Computed values

We ran HISS on a Si dangling bond (backed by three Si, a model of the Pb1 centre) near the interface of SiO2 on Si(001) (model 3) (1.0 Å into the Si from interface 1, total charge -1, reaction: Si-H → bare Si + H in a nearby bond) (remark: one path at one site in one model; the bonds that change differ from those named; the same calculation in HSE06 missed its lab check) and found that its energy of the transition state relative to the neutral passivated site alone and an electron at the conduction edge of Si is 2.66 eV and its energy of the final state relative to the neutral passivated site alone and an electron at the conduction edge of Si is 2.39 eV.